DFT results

F-covered Si(100) at 6.8 F atoms/nm², starting from the clean p(2×2) buckled-dimer surface, simulation cell with a 1.18 nm² cross-section parallel to the surface | r²SCAN+rVV10 (remark: from a provisional projection) | average ICOHP of the F-Si bonds for added F coordinated to 1 Si: -8.17 eV | avg. F-Si bond order from ICOBI, added F on 1 Si: 0.67